Calculations on tetragonal CaY4Rh5 (space group P4/mmm, #123) with r²SCAN yield a dip position in the reflection spectrum of 450 nm and a reflectance at the dip of 33 %.

With r²SCAN, we obtain for Sr2PdPt3Al4 (space group P-4m2) a dip position in the reflection spectrum of 390 nm and a reflectance at the dip of 36 %.